First-principles data

Cd2SnGeO6 in R3
functional: DFT (PBE)
crystal density: 7.163 g/cc
mean nearest-neighbour distance: 2.014 angstrom
length of lattice vector a: 5.483 angstrom
lattice parameter c: 13.68 angstrom
average distance from the Cd site to its 3 nearest neighbors: 2.224 angstrom

Pb6C5Ge in P3m1
functional: rev-vdW-DF2
crystal density: 9.112 g/cc
mean nearest-neighbour distance: 2.350 angstrom
length of lattice vector a: 3.832 angstrom
lattice parameter c: 19.71 angstrom
avg. 1NN shell distance (Pb site): 2.331 angstrom

K4SnS4 in P-43m, -1.5% biaxial strain in the (001) plane
functional: DFT (PBE)
crystal density: 2.398 g/cc
mean nearest-neighbour distance: 2.787 angstrom
shortest Sn–neighbor distance in the first coordination shell: 2.430 angstrom
maximum distance from Sn to its first-shell neighbors: 2.430 angstrom
(001) out-of-plane strain: 1.082 %

B20 CoSi in P213, +3% biaxial strain in the (001) plane
functional: DFT (PBE)
crystal density: 6.405 g/cc
mean nearest-neighbour distance: 2.305 angstrom
shortest Co–neighbor distance in the first coordination shell: 2.305 angstrom
maximum distance from Co to its first-shell neighbors: 2.779 angstrom
(001) out-of-plane strain: -2.114 %
experimental value: unstrained CoSi (cubic, P213): density = 6.65 g/cm³

VTaTiC3 in P3m1
functional: DFT (PBEsol)
crystal density: 8.828 g/cc
mean nearest-neighbour distance: 2.133 angstrom
length of lattice vector a: 3.049 angstrom
lattice parameter c: 7.381 angstrom
average distance from the Ti site to its 6 nearest neighbors: 2.153 angstrom

CdGe2SnO5 in P3m1
functional: rev-vdW-DF2
crystal density: 5.689 g/cc
mean nearest-neighbour distance: 2.115 angstrom
length of lattice vector a: 3.323 angstrom
lattice parameter c: 13.93 angstrom
average distance from the Cd site to its 3 nearest neighbors: 2.074 angstrom

2H-InAs
functional: DFT (PBEsol)
crystal density: 5.576 g/cc
mean nearest-neighbour distance: 2.636 angstrom
length of lattice vector a: 4.298 angstrom
lattice parameter c: 7.063 angstrom
closest interatomic contact involving indium: 2.636 angstrom
experimental value: a = 4.274 Å (wurtzite); InAs (F-43m): density = 5.67 g/cm³

Cd4SSe2Te in C2/m
functional: DFT (PBEsol)
crystal density: 7.005 g/cc
mean nearest-neighbour distance: 2.755 angstrom
length of lattice vector a: 13.32 angstrom
lattice parameter b: 3.967 angstrom
lattice parameter c: 6.999 angstrom
angle β between the conventional lattice vectors a and c: 100.4 deg

V3CN2 in C2/m
functional: DFT (r2SCAN)
crystal density: 6.121 g/cc
mean nearest-neighbour distance: 2.024 angstrom
length of lattice vector a: 9.233 angstrom
lattice parameter b: 4.103 angstrom
lattice parameter c: 5.830 angstrom
angle β between the conventional lattice vectors a and c: 108.7 deg

rock-salt VH
functional: DFT (PBEsol)
crystal density: 5.820 g/cc
mean nearest-neighbour distance: 1.950 angstrom
length of lattice vector a: 3.899 angstrom
average distance from the V site to its 6 nearest neighbors: 1.950 angstrom
experimental value: VH (phase not stated): density = 5.4 g/cm³

GaSc6InN8 in C2/m
functional: DFT (PBEsol)
crystal density: 5.248 g/cc
mean nearest-neighbour distance: 2.187 angstrom
length of lattice vector a: 10.02 angstrom
lattice parameter b: 4.479 angstrom
lattice parameter c: 8.922 angstrom
angle β between the conventional lattice vectors a and c: 116.4 deg

ScAu2 in I4/mmm
functional: DFT (PBEsol)
crystal density: 13.63 g/cc
mean nearest-neighbour distance: 2.850 angstrom
length of lattice vector a: 3.508 angstrom
lattice parameter c: 8.691 angstrom
average distance from the Au site to its 14 nearest neighbors: 3.060 angstrom
experimental value: a = 3.508, c = 8.725 Å (MoSi2 type)

MnNiS2 in Fd-3m
functional: DFT-LDA
crystal density: 5.633 g/cc
mean nearest-neighbour distance: 2.344 angstrom
length of lattice vector a: 9.429 angstrom

HfMoC2 in R-3m
functional: DFT (r2SCAN)
crystal density: 11.00 g/cc
mean nearest-neighbour distance: 2.227 angstrom
length of lattice vector a: 3.165 angstrom
lattice parameter c: 15.58 angstrom
average distance from the Mo site to its 6 nearest neighbors: 2.213 angstrom

BeZnS2 in R-3m
functional: DFT (PBE)
crystal density: 3.977 g/cc
mean nearest-neighbour distance: 2.397 angstrom
length of lattice vector a: 3.430 angstrom
lattice parameter c: 17.03 angstrom
average distance from the Be site to its 6 nearest neighbors: 2.355 angstrom

BaSrRuTiO6 in F-43m
functional: DFT (PBE)
crystal density: 6.166 g/cc
mean nearest-neighbour distance: 2.151 angstrom
length of lattice vector a: 7.969 angstrom
average distance from the Ti site to its 6 nearest neighbors: 1.981 angstrom

Na2Li2OS in R-3m
functional: DFT (PBEsol)
crystal density: 1.869 g/cc
mean nearest-neighbour distance: 2.364 angstrom
length of lattice vector a: 4.094 angstrom
lattice parameter c: 19.81 angstrom
average distance from the S site to its 8 nearest neighbors: 2.610 angstrom

BaMgMoWO8 in I-4
functional: DFT (PBEsol)
crystal density: 5.746 g/cc
mean nearest-neighbour distance: 1.896 angstrom
length of lattice vector a: 5.374 angstrom
lattice parameter c: 11.40 angstrom
average distance from the Mg site to its 8 nearest neighbors: 2.423 angstrom

SrCd2Si2 in P-3m1
functional: DFT (r2SCAN)
crystal density: 4.817 g/cc
mean nearest-neighbour distance: 2.778 angstrom
length of lattice vector a: 4.505 angstrom
lattice parameter c: 7.231 angstrom
average distance from the Cd site to its 4 nearest neighbors: 2.679 angstrom

L12 Ni3Pt
functional: DFT (PBEsol)
crystal density: 13.22 g/cc
mean nearest-neighbour distance: 2.545 angstrom
length of lattice vector a: 3.599 angstrom
average distance from the Pt site to its 12 nearest neighbors: 2.545 angstrom
experimental value: a = 3.65 Å (L1_2)

Pb5P in R32
functional: DFT (PBEsol)
crystal density: 10.84 g/cc
mean nearest-neighbour distance: 3.346 angstrom
length of lattice vector a: 5.845 angstrom
lattice parameter c: 16.57 angstrom
average distance from the P site to its 12 nearest neighbors: 3.369 angstrom

Ca2TiZrO6 in P4/mcc
functional: DFT (PBEsol)
crystal density: 4.352 g/cc
mean nearest-neighbour distance: 2.064 angstrom
length of lattice vector a: 5.471 angstrom
lattice parameter c: 8.039 angstrom
average distance from the Ca site to its 12 nearest neighbors: 2.790 angstrom

Al3GaN4 in P63mc
functional: DFT (PBE)
crystal density: 3.932 g/cc
mean nearest-neighbour distance: 1.910 angstrom
length of lattice vector a: 6.297 angstrom
lattice parameter c: 5.084 angstrom
average distance from the Al site to its 4 nearest neighbors: 1.905 angstrom

Ga2B4N3P3 in Amm2
functional: PBE+D3(BJ)
crystal density: 3.116 g/cc
mean nearest-neighbour distance: 1.665 angstrom
length of lattice vector a: 6.726 angstrom
lattice parameter b: 3.096 angstrom
lattice parameter c: 16.26 angstrom
avg. 1NN shell distance (Ga site): 1.862 angstrom